Calculated properties

Compound; Space group; System; Theory; Remark; Result
La8AgCu2 (110) surface; C2/m; 14.9 Å film; DFT-PBEsol; -; near-Fermi-level density of states (DOS, window half-width ≈ 0.2 eV) 1.198 states/eV per atom
Ca4La; R-3m; (11-20) surface, 7.6 Å film; vdW-DF3-opt2; -; near-Fermi-level density of states (DOS, window half-width ≈ 0.2 eV) 1.415 states/eV per atom
MgScRhZn; F-43m; -; DFT-PBEsol; -; "near-Fermi-level density of states (DOS, window half-width ≈ 0.2 eV) 0.590 states/eV per atom; mean Fermi speed 5.844 10⁵ m/s; G_VRH 37.31 GPa; VRH-averaged elastic modulus E 99.98 GPa; single-crystal elastic constant C11 131.4 GPa; single-crystal elastic constant C12 90.46 GPa"
UNCl; P4/nmm; -; MS1; doubtful; "near-Fermi-level density of states (DOS, window half-width ≈ 0.2 eV) 0.890 states/eV per atom; degree of spin polarisation around E_F 100 %"